Computed values

r²SCAN+rVV10 run on hydroxylated α-cristobalite SiO2(101) (single silanols, 4.9 OH/nm²), gain peak (mostly the O-H stretch of hydrogen-bonded OH bonded to Si) in the infrared difference spectrum (after less before, reacting groups only, field normal to the surface, 20 cm-1 line width) of the step Ta-O-H* + HfCl4 → Ta-O-HfCl3* + HCl (earlier: TaCl5 binds at O-H and loses Cl as HCl, then H2O replaces the grafted group's Cl with OH, releasing HCl (four times)), 1.6 nm² cell (remark: such values missed their lab check in r2SCAN+rVV10; the product may have lower forms) finished: harm. freq. = 3489 cm^-1
rev-vdW-DF2 run on the reaction Ti(CH3)Cl3* → TiCl3* + CH3* on Si-terminated C54-TiSi2(111) precovered with 5.9 I per nm², 1.36 nm² cell (remark: this method missed its lab check on clean surfaces' barriers; the layer has a lower arrangement that the search missed; any barrier to entering the layer is left out; only an estimate, as no saddle converged) finished: transition-state level on the energy profile, with the gas-phase reactant as zero = 0.02 eV
r²SCAN run on tungsten semicarbide (No. 162), vacancy-mediated migration of potassium, on W's site, paired with a vacancy of W finished: Q_Bader(K), lowest-energy state = 0.60 e, μ(K) in the lowest-energy state = 0 Bohr magnetons, relaxation volume Ω_rel of the lowest-energy state = 1.0 Å^3, d_min(K-C) in the lowest-energy configuration = 2.59 angstrom, d_min(K-W) in the lowest-energy configuration = 2.74 angstrom
r²SCAN run on ZrC (Fm-3m), F trapped at a vacancy of Zr, F next to 5 Zr and 2 C, host C displaced off the lattice sites finished: net Bader charge of fluorine = -0.87 e, Bader atomic volume of fluorine = 11.1 Å^3
ωB97X-D3(BJ) run on transition state of the gas-phase reaction Ru(C2H5)Cp(CO)2 + Si(NH2)(OSiH3)3 → Ru(NHSi(OSiH3)3)Cp(CO)2 + C2H6, singlet path, step 2 of 3; second reactant: a molecular model of an amino group on oxide; surface modeled: silicon oxynitride finished: r(H–C) for the bond made in the reaction = 1.10 angstrom, hydrogen-carbon bond order from Mayer analysis for the bond that the reaction forms = 0.96
B3LYP-D4/C-PCM run on the second transition state in the aqueous cleavage of the Si-Si bond of SiH(SiH3)2-SiH3 (a cluster model of silicon) by OH⁻, no further explicit waters, etchant at 1 mol/L, associative path; at this point: Si-Si breaks finished: silicon–silicon separation along the bond to the leaving group = 2.736 angstrom, absolute value of the imaginary frequency = 103 cm^-1
r²SCAN run on amorphous mixed oxide of indium, gallium and zinc in the atomic proportions 1:1:2, Ga atom (bonded to 4 O; 3.25 Å from the defect) at an O vacancy holding one H (charge -1; as H on metal; the missing O was bonded to 2 In and 2 Zn; nearest metals Zn at 1.9 Å, In at 2.1 Å, Zn at 2.7 Å, In at 3.0 Å and Ga at 3.2 Å) (remark: such values missed their lab check; a learned potential made the glass; metals trap two of the electrons, and in HSE06 such forms are almost never as stable as charge +1) finished: NQCC C_Q for Ga-71 = 16.1 MHz, asymmetry parameter η of the electric field gradient tensor = 0.47
r²SCAN molecular dynamics run on clean Ge(100)-p(2×2) (buckled dimers) + 3.1 HF/nm², recoil ejection of H from the surface, kick along the outward normal to the H atom, which has 1 H-Ge bond to the surface and lies 0.12 Å below the highest atom, 1.28 nm² cell at 0 K (remark: not checked against measurements) finished: est. post-escape outward K.E. of H (recoil energy 3.308 eV) = 0.08 eV, est. post-escape outward K.E. of H (recoil energy 4.714 eV) = 1.52 eV
ωB97X-D3(BJ) run on the gas-phase ligand exchange Sc(Me-amd)Cp2 + SiH3N(CH3)2 → Sc(N(CH3)2)Cp2 + SiH3N(C(CH3)(NCH3))(CH3), Me-amd: N,N'-dimethylacetamidinate finished: molar reaction entropy Δ_rS at T = 298 K and p = 1 bar = -23.0 J/(mol K), ZPE correction to ΔH_rxn = 4.3 kJ mol⁻¹
LAK on r²SCAN geometries run on amorphous indium zinc oxide with an atomic In:Zn ratio of 1:5, Zn atom (bonded to 4 O; 1.67 Å from the defect) at an O vacancy (charge 0; the missing O was bonded to 1 In and 3 Zn; nearest metals Zn at 1.7 Å, Zn at 1.9 Å, Zn at 2.0 Å, In at 2.6 Å and Zn at 3.1 Å) (remark: such values missed their lab check; a learned potential made the glass; it may ionize in a larger cell) finished: ⁶⁷Zn quadrupole coupling constant (C_Q) = 20.5 MHz
r²SCAN ΔSCF on r²SCAN+rVV10 geometries run on bare alpha-Al2O3 (0001), surface O atom (bonded to 3 Al, and to Si of the adsorbate; level with the adsorbate-free surface's top heavy atom) beside intact adsorbed SiH2, coverage 0.73 per nm² (remark: its lab check passed, but had no case like this; at best metastable, as a reacted form is lower) finished: BE(O 1s) relative to E_vac of the surface prior to adsorption (single-line experimental calibration) = 536.42 eV, binding energy offset of the oxygen 1s photoemission peak from the substrate's own peak = 1.08 eV, initial-state contribution to the O 1s core-level shift relative to the substrate peak = 1.08 eV, final-state term of ΔE_B(O 1s) relative to the substrate peak = 0.00 eV
ωB97M-V/SMD//B3LYP-D4 with 12 explicit outer waters run on [GeCl(OH)(H2O)] in water, trigonal pyramidal, singlet finished: intrinsic atomic orbital charge summed over the explicit outer waters = 0.06 e
ωB97X-D3(BJ) run on the transition state of the gas-phase protolysis MoBr4 + HCl → MoBr3Cl + HBr, triplet path finished: distance between the H and Br atoms of the bond being made = 2.30 angstrom, Mayer bond order of the forming H-Br bond = 0.10
r²SCAN run on zinc-blende InP (F-43m), Be on In's site next to Sn on In's site, charge 0, Cs symmetry, local vibrational mode: the 5th highest of 6, in a phonon gap finished: fraction of the mode's kinetic energy on a P atom 2.26 Å from the defect's Be atom (larger fraction of 2 such atoms) = 0.29, fraction of the mode's kinetic energy on a P atom 2.26 Å from the defect's Be atom (smaller fraction of 2 such atoms) = 0.25, proportion of the vibrational mode's kinetic energy localised on the beryllium of the defect = 0.12, fraction of the mode's kinetic energy on a P atom 2.28 Å from the defect's Be atom = 0.05, fraction of the mode's kinetic energy on a P atom 2.32 Å from the defect's Be atom = 0.04
HISS run on missing Si atom close to the Si2N2O/Si(001) heterointerface, 0.9 Å into the Si from interface 2, at a site bonded to 1 N + 1 O + 2 Si, Fermi level at the VBM of Si, against Si (remark: one site in one model; not checked against measurements) finished: E_f (q = +1) = 2.65 eV
r²SCAN run on rhenium (No. 194), carbon interstitial defect (C(i)), most stable site, C next to 6 Re finished: net Bader charge of carbon = -1.31 e, Bader atomic volume of carbon = 7.3 Å^3
DD-PBE0 run on amorphous gallium zinc oxide (Ga:Zn = 2:1 in atomic ratio) with interstitial oxygen, at a site where it rests at charge 0 as a peroxide ion, with O bonded to Ga at 1.90 Å, and O bonded to Zn at 2.05 Å, Zn at 2.08 Å, Ga at 2.19 Å (remark: a learned potential made the glass; not checked against measurements, and a related check on crystals missed; a single hole may be bound too weakly; one site in one model; includes a lasting rearrangement of the glass) finished: U_eff = -0.57 eV
transition-state theory with Eckart tunneling on ωB97M-V//ωB97X-D3(BJ) run on formation of GeH2ClSiH2Cl from SiH2Cl2 and GeH2 via gas-phase insertion (remark: this method missed its lab check on rates; may be far slower at low pressure) finished: decadic logarithm of the fraction of reactive collisions in the infinite-pressure limit at 100 °C = -6.2, decadic logarithm of the fraction of reactive collisions in the infinite-pressure limit at 200 °C = -5.8, decadic logarithm of the fraction of reactive collisions in the infinite-pressure limit at 300 °C = -5.5, decadic logarithm of the fraction of reactive collisions in the infinite-pressure limit at 400 °C = -5.3
r²SCAN on HSE06 geometries run on wurtzite gallium(III) nitride, beryllium dopant on a gallium site adjacent to a magnesium dopant on a gallium site (BeGa–MgGa), charge -1, spin 1/2, about C1 symmetry, nucleus: Ga with 4 N at 1.94 to 1.96 Å, 1.96 Å from the atom with the most spin (remark: the isotropic part lacks core polarization; in a test radical the isotropic part was over 25% off the all-electron value) finished: ⁶⁹Ga isotropic hyperfine coupling = -96.6 MHz, dipolar hyperfine coupling T(⁶⁹Ga) (A∥ = A_iso + 2T) = -1.53 MHz
HSE06 ΔSCF run on amorphous Al2O3/amorphous InGaZn4O7 heterostructure, Al atom (bonded to 4 O at 1.82 to 2.09 Å and 1 Zn at 2.77 Å; 1.9 Å from the defect's centre; 0.1 Å into the amorphous InGaZn4O7 from the interface) at an O vacancy (charge 0; 0.1 Å into the amorphous Al2O3 from the interface) in a stack (remark: atoms' shifts narrowly missed their lab check; one small model of the interface; includes a wider rearrangement of the stack; the frozen core made Al's shifts 12% off in test molecules; includes this model's interface dipole) finished: Al 2p XPS peak shift toward higher binding energy from the average position inside the amorphous Al2O3 before the defect is introduced = -0.35 eV
DD-PBE0 on HSE06 geometries run on HfZrO4 (Pc), Al on Zr's site next to Al on Zr's site, polar orthorhombic phase, Hf and Zr in alternate (001) planes, charge -1, spin 1/2, about C1 symmetry, nucleus: O with 1 Al at 1.86 Å, 1 Hf at 2.14 Å and 1 Zr at 2.29 Å, 2.85 Å from the atom with the most spin (remark: this charge is never the stable one) finished: ¹⁷O isotropic hyperfine coupling constant = -6.00 MHz, uniaxial hyperfine constant b of the oxygen-17 nucleus (A∥ = a + 2b) = -6.07 MHz, ¹⁷O C_Q = 2.51 MHz, spin-up minus spin-down electron count in the atom's Voronoi cell = 0.034 electrons
HSE run on zinc-blende Si0.5Ge0.5, cadmium dopant on a silicon site (CdSi), an ordered alloy, charge -1, spin 1/2, about Cs symmetry, nucleus: Si with 4 Ge at 2.38 to 2.41 Å, 6.24 Å from the atom with the most spin (remark: sensitive to the k-mesh; the isotropic part lacks core polarization) finished: ²⁹Si isotropic hyperfine coupling constant = -7.82 MHz, axial component b of the ²⁹Si hyperfine tensor (A∥ = a + 2b) = -3.07 MHz
DD-r²SCAN run on calcium fluoride (No. 225), fluorine self-interstitial (F(i)), net spin 0 μB at charge +1 and 1 μB at charge 0 (remark: the spin is unsure; may be a broken-symmetry spin state; one vibration describes it poorly; from an extrapolated curve; such barriers missed their lab check, and real ones can be far lower) finished: height of the crossing point above the initial-state minimum in the configuration coordinate diagram, hole capture at q = 0 = 0.00 eV, hole capture barrier from Marcus theory (initial charge state 0) = 0.03 eV
rev-vdW-DF2 run on Ru(acac)3 adsorbed on Ru(0001) precovered with 5.7 CO per nm², 1.59 nm² cell, acac: acetylacetonate finished: d_C–H of the adsorbed species = 1.15 angstrom
r²SCAN+rVV10 run on BiSbTe3 (No. 10), nickel dopant on a bismuth site (NiBi), an ordered alloy finished: net atomic charge of Ni from Bader analysis, defect charge state -1 = 0.47 e, net atomic charge of Ni from Bader analysis, defect charge state -3 = -0.02 e
r²SCAN run on monoclinic zirconium oxide (No. 14), magnesium dopant on a zirconium site adjacent to a titanium dopant on a zirconium site (MgZr–TiZr), in its lowest form at each charge (remark: the pair may not be bound; the supercell may bias an open shell's anisotropy; not checked against measurements) finished: minimum principal component of the elastic dipole tensor, charge state -3, Fermi level at the valence band maximum (positive for expansion) = -7.4 eV, intermediate principal component of the defect elastic dipole in charge state -3, Fermi energy at the valence-band maximum, positive for a defect that expands the host = -3.9 eV, P_max(q = -3, E_F = E_VBM), largest eigenvalue of the elastic dipole tensor (positive = expansion) = 7.7 eV
ωB97M-V//r²SCAN+rVV10 run on Hf(NMe2)4 adsorbed on bare tetragonal SrTiO3(001), TiO2-ended, coverage 0.83 per nm², intact (remark: not checked against measurements; partly dissociated, with a bond stretched by over 18%; the real surface's reconstruction is left out; at best metastable, as a reacted form is lower in r2SCAN+rVV10; a bond of the surface opens) finished: adsorption energy E_ads (negative = exothermic) = -4.88 eV
r²SCAN run on amorphous mixed oxide of indium, gallium and zinc in the atomic proportions 5:1:3, Zn atom (bonded to 4 O at 1.93 to 2.03 Å), defect-free, quenched sample 6 (remark: such values missed their lab check; a learned potential made the glass) finished: ⁶⁷Zn quadrupole coupling constant (C_Q) = -13.5 MHz, asymmetry parameter η of the electric field gradient tensor = 0.64
PBEsol on rescaled r²SCAN geometries run on Ni2Al3 (No. 164), V_Al–C complex, the lowest of the inequivalent Al sites (remark: not checked against measurements) finished: log10 of the vacancy concentration per host atom required to trap 50% of the C at 100 °C = -24.0, log10 of the vacancy concentration per host atom required to trap 50% of the C at 400 °C = -13.6, log10 of the vacancy concentration per host atom required to trap 50% of the C at 800 °C = -8.7
ωB97M-V//ωB97X-D3(BJ) run on the reactant complex of the gas-phase oxidative addition CuI + N2H4 → Cu(NH2)2I, singlet (remark: not checked against measurements) finished: relative enthalpy ΔH at 298 K (isolated reactants taken as zero) = -144.1 kJ mol⁻¹
r²SCAN+rVV10 run on (2×1) dimer reconstruction of silicon (100) bearing one chemisorbed hydrogen atom on each dimer atom, reaction Si-H* + AlMe2Cl → Si-Me* + AlHMeCl (ligand's swap with surface hydrogen), 1.18 nm² cell (remark: its k-points omit Γ, so the gap may be too wide) finished: calculated initial band gap E_g of the thin slab with its surface states = 1.69 eV, calculated E_gap (thin slab, incl. surface states, TS) = 1.65 eV, calculated E_gap (thin slab, incl. surface states, after reaction, any gas product removed) = 1.68 eV
DD-PBE0 on HSE06 geometries run on wurtzite AlN (P63mc), Hf on Al's site next to Y on Al's site, charge -1, spin 1, about Cs symmetry, nucleus: Al with 4 N at 1.80 to 1.92 Å, 3.27 Å from the atom with the most spin, mean of 2 alike (remark: the isotropic part lacks core polarization) finished: ²⁷Al isotropic hyperfine coupling constant = 17.2 MHz, ²⁷Al anisotropic hyperfine constant b (A∥ = a + 2b) = 0.87 MHz